Formula & Symmetry & System & Theory & Remark & E$_{form}$ [eV] \\
\hline
ilmenite CdSnO$_{3}$ & R-3 & neutral Sn vacancy (V$_{\mathrm{Sn}}$), pure-element reservoirs, 30-atom supercell & DFT (r2SCAN) & doubtful: it includes the strain energy of another functional's geometry & 11.35 \\
AlB5N6 & Cm & neutral B vacancy (site 5 of 5), 36-atom cell, from the pure elements & SevenNet-0 (machine-learned potential) & doubtful: it includes the strain energy of another functional's geometry & 8.86 \\
PtPdSi & I-4m2 & neutral Pt-on-Si antisite, 24-atom cell, from the pure elements & PET-OMat-S (machine-learned potential) & doubtful & 2.78 \\
LaB$_{6}$ & Pm-3m & neutral interstitial C atom (C$_{\mathrm{i}}$), La-rich environment, 28 atoms per supercell & DFT-PBE & doubtful: it includes the strain energy of another functional's geometry & 4.62 \\
Ru & Fm-3m & neutral interstitial N atom (N$_{\mathrm{i}}$), pure-element reservoirs, 27-atom supercell & MACE-MPA-0 (machine-learned potential) & - & 0.85 \\
M'-YTaO$_{4}$ & P2/c & neutral O vacancy (V$_{\mathrm{O}}$) (4-fold site), pure-element reservoirs, 24-atom supercell & r²SCAN+rVV10 & - & 6.48 \\
SiGe & P-3m1 & neutral Ge vacancy (V$_{\mathrm{Ge}}$) (next to 4 Ge), Si-rich chemical potentials, 32 atoms per supercell, biaxial ε$_{∥}$ = -1.2% in (0001) & SevenNet-l3i5 (machine-learned potential) & - & 1.02 \\
RhCu3Al8 & C2 & neutral Cu vacancy (next to 8 Al and 2 Cu), 36-atom cell, from the pure elements & DFT (LDA) & doubtful: it includes the strain energy of another functional's geometry & 1.29 \\